- amorphous SiO₂ with 4.1 OH groups/nm², C atom (in C2H5S; bonded to 2 H, C and S) of the adsorbed product of the step OH* + EtSH → SEt* + H2O, coverage 0.69 per nm²: PBEsol ΔSCF on r²SCAN+rVV10 geometries (remark: not checked against measurements; one small patch, and a learned potential made the glass; the surface is metastable, as it has a lower form; the product may have lower forms) core-level C 1s binding-energy shift (relative to C bonded to 2 H, C and S in gaseous EtSH) -0.43 eV